Calculated properties

## gas-phase dissociation InEt → In + C2H5
B2GP-PLYP-D3(BJ)//ωB97X-D3(BJ) results
remark: not checked against measurements
bond strength (BDE, 0 K): 1.94 eV

## gas-phase negative-ion formation process NbBr + e⁻ → Br + Nb⁻
ωB97M-V//ωB97X-D3(BJ) results
remark: not checked against measurements; includes a large, rough spin-orbit shift; an atom's spin-orbit lowering may be too small
E_th (thermochemical, 0 K): 3.13 eV

## breaking of the Si-Si bond by HF2⁻ in aqueous solution (silicon below its native oxide modeled as the cluster Si(OSiH3)2(SiH3)-SiH3), 1 M etchant, 3 more waters treated explicitly, associative channel
ωB97M-V/SMD//B3LYP-D4 results
remark: this method missed its lab check
ΔE_el(separated reactants → reactant complex): -25.5 kJ mol⁻¹
electronic energy of the Si–F bond-forming first transition state with respect to the separated reactants: -24.4 kJ mol⁻¹
ΔE_elec of the first intermediate (adduct) vs. separated reactants: -39.2 kJ mol⁻¹
relative electronic energy of TS2 (Si–Si scission, separated reactants = 0): -19.5 kJ mol⁻¹
relative electronic energy of the second intermediate (bond cleaved, new group at the center, separated reactants set to zero): -20.6 kJ mol⁻¹
electronic energy change from the separate reactants to transition state 3 (2 hydrogen transfers): -9.0 kJ mol⁻¹

## 4H-silicon carbide (P63mc), Sc_{Si} defect, 4H, Si(k) site, q = -1, defect concentration 1×10²⁰ cm⁻³, free-carrier scattering neglected, directionally averaged
r2SCAN + T-matrix and Boltzmann transport results
remark: this method missed its lab check on dopants that give free carriers; the defect's scattering is probably a little low
reduction in lattice thermal conductivity at 300 K: 50 %
excess thermal resistivity at 300 K: 2.3 m K/kW

## alpha-alumina (R-3c), C_{O}-N_{O} complex, charge +1, spin 1, about C1 symmetry, nucleus: Al with 5 O at 1.86 to 1.98 Å and 1 N at 1.96 Å, 2.76 Å from the atom with the most spin
r2SCAN on HSE06 geometries results
remark: the ground state is unsure
²⁷Al C_Q: 3.19 MHz
net unpaired spin inside the atomic Voronoi polyhedron: 0.027 electrons

## H_i in a-In-Ga-Zn-O (In:Ga:Zn = 3:2:1), charge: -1, H–In bonds: 1.76 Å and 2.23 Å, nearest O to H: 2.57 Å
r²SCAN results
remark: a learned potential made the glass; this method's wavenumbers just missed their lab check
highest harmonic wavenumber of H: 1658 cm^-1
net Bader charge of H: -0.39 e

## outward transport of hydrogen atoms at the CoSi2 (111) facet terminated by silicon, θ_H = 10.1 nm⁻² (5 atoms/cell), least-bound atom, IS: lowest minimum at depth 2.58–5.16 Å, FS: lowest subsurface minimum at depth ≤ 2.58 Å, rest of the adlayer still adsorbed
rev-vdW-DF2 results
remark: not checked against measurements; the thin clean slab is slightly more stable with its upper planes slid
zero-point-exclusive overall barrier height: 0.28 eV
ZPE correction to E_a: -0.02 eV
kinetic prefactor (300 °C): 7.7e+12 s⁻¹

## post-reaction complex for the gas-phase ligand metathesis BCl3 + Al(C2H5)3 → BCl2CH2CH3 + Al(C2H5)2Cl, spin multiplicity 1
ωB97X-D3(BJ) results
B–Cl distance (bond broken in the reaction): 1.99 Å
B–Cl Mayer BO (bond cleaved in the reaction): 0.74
Al–C distance (bond broken in the reaction): 4.07 Å
Al–C Mayer BO (bond cleaved in the reaction): 0.00
distance between the B and C atoms that become bonded in the reaction: 1.58 Å
Mayer bond index of the B-C bond that the reaction creates: 1.20

## capacitor at V = 0 (film: wurtzite Al0.67Sc0.33N (0001), both electrodes: TiN (111) with N termination), thickness: 8 cation planes, alloy ordering: zigzag chains of the minority cation, electrodes: B1 TiN strained to the film, model: abrupt, single-domain, interface: the one P points to
r2SCAN+rVV10 results
remark: not checked against measurements; the electrode is strained by up to 5.6%
distance between the film's outermost cation plane and the first electrode plane: 1.95 Å
Δz_buckling (first electrode layer): 0.04 Å
Bader charge summed over the near half of the electrode, per interface area: -5.64 e/nm²
mean QTAIM charge of the outermost N atoms in the film: -2.19 e
height of the film's outermost N atom relative to its last cation plane: -0.55 Å

## the reaction TiBr* + H* → Ti* + HBr* on Al-terminated γ-TiAl(110)
optB88-vdW//rev-vdW-DF2 results
remark: this method puts whole depositions too far uphill
ΔE_r (each adsorbed species calculated separately): 2.61 eV

## wurtzite beryllium oxide (P63mc), Li_{i} defect, defect charge +1, conc. 1E20 cm-3, temp. 300 K, relaxation-time approx., w/o free-carrier scattering
PBEsol (partly with r2SCAN force constants) + T-matrix and Boltzmann transport results
remark: the same calculation in r2SCAN missed its lab check on dopants that give free carriers; the defect's scattering is probably a little low
upper cutoff frequency for 50% of the cumulative phonon thermal conductivity: 7.7 THz
mean free path below which phonons carry 50% of the heat: 91 nm

## bixbyite indium oxide, F_{O}-Mg_{In} complex, charge +1, spin 1/2, on the In site with 6 O at a mean 2.18 Å, about C1 symmetry, nucleus: O with 4 In at 2.14 to 2.30 Å, 2.7 Å from the atom with the most spin
PBEsol on HSE06 geometries results
isotropic hyperfine interaction with the oxygen-17 nucleus: -6.53 MHz
anisotropic ¹⁷O hyperfine coupling constant b (A∥ = a + 2b): -20.6 MHz
¹⁷O quadrupole coupling constant: -1.29 MHz
net unpaired spin inside the atomic Voronoi polyhedron: 0.129 electrons

## Si–O bond scission in SiO* to give Si* and O* on Ni/Si-terminated NiSi(111)
optB88-vdW//rev-vdW-DF2 results
remark: not checked against measurements
ΔE_r (each adsorbed species calculated separately): -0.21 eV

## amorphous ZrO2 on an amorphous Al2O3 substrate, O atom (bonded to 2 Al at 1.75 to 2.05 Å and 1 Zr at 2.00 Å; 2.5 Å from the defect's centre; 0.5 Å into the amorphous Al2O3 from the interface) at an O vacancy (charge 0; 0.6 Å into the amorphous ZrO2 from the interface) in a stack
r2SCAN ΔSCF on HSE06 geometries results
remark: atoms' shifts narrowly missed their lab check; one small model of the interface
O 1s binding energy shift with respect to the same atom without the defect: -0.01 eV

## amorphous 5:1:3 indium-gallium-zinc oxide, In atom (bonded to 6 O; 3.73 Å from the defect) at an O vacancy (charge 0; the missing O was bonded to 4 In; nearest metals In at 1.8 Å, In at 2.2 Å, In at 2.3 Å, In at 2.5 Å and In at 3.7 Å)
r²SCAN results
remark: such values missed their lab check, which had only other elements; a learned potential made the glass; the sign means little, as η is near 1
¹¹⁵In NQCC (C_Q): 71 MHz
asymmetry η_Q of the quadrupole coupling tensor: 0.99

## In–Sb oxidation by Br2(aq) in InSb modeled as the InCl2(H2O)-SbH2 cluster, etchant conc. 1 M, single-step oxidation, 3 added explicit H₂O
PBE0-D3(BJ)/SMD//B3LYP-D4 results
remark: this method missed its lab check; in ωB97M-V/SMD it lies below a neighboring minimum, so is no barrier from that side; includes the metal's uptake of water; the metal may hold too few waters
relative free energy of the TS (In-Sb and Br-Br cleavage with In-Br and Sb-Br formation, separated reactants = 0, 25 °C): 16.2 kJ mol⁻¹